First-principles data

Si3Ge (112) (P-4m2) [diamond structure (110)]/ScNiSb (110) (F-43m) interface / r²SCAN+rVV10 / ideal work of separation 2.16 J m-2 / closest atomic contact across the interface 2.27 Å